Simulation summary

According to HSE06, F(O)–S(O) in α-quartz O2Si (P3_221, #154) (spin-polarized, total moment 1 μB at charge state 0 and 0 μB at charge state -1, not the lowest-energy structure but a metastable one at charge state -1) (remark: one charge is never the lowest (negative U); such values missed their lab check) has a reorganisation energy λ for q = 0, starting at the q = -1 equilibrium geometry of 2.61 eV and a reorganisation energy λ for q = -1, starting at the q = 0 equilibrium geometry of 1.75 eV.
According to PBEsol, the band of the bend of OH bonded to Al and Hf (the higher in wavenumber of 2 such; one mode per cell) at the reacting site after the step O-H* + AlEt3 → O-AlEt2* + C2H6 on (-111) facet of monoclinic HfO2 hydroxylated to 2.3 terminal and 2.3 bridging OH sites per nm² (1.3 nm² surface cell) (remark: not checked against measurements; the product may have lower forms) has an IR intensity per cell with the field normal to the surface of 49 km/mol.